| Formula | Space group | System | Method | Calculated electronic band gap [eV] |
|---|---|---|---|---|
| GaSbO4 | #12 | shear strain of +0.75% between the [010] and [001] directions | GW (G₀W₀@r²SCAN) | 3.74 |
| YCuO3 | #57 | - | DFT-HSE06 | 2.46 |
| CsCuF6 | #148 | +0.5% equibiaxial strain in (10-10) | DFT-HSE06 | 2.89 |
| Bi3SbS2Te4 | R3m | - | HSE06+D3 | 1.04 |
| Al2TeSe | P3m1 | - | GW (G₀W₀@HSE06) | 2.13 |
| TiAg2Al | #123 | - | DFT-HSE06 | 0.00 |
| MgIn2O4 | Cmce | - | DFT-r2SCAN | 1.26 |
| Ge3TeSSe4 | P3m1 | on the lattice of Pt3TeSSe4 | HSE06+D3(BJ) | 0.00 |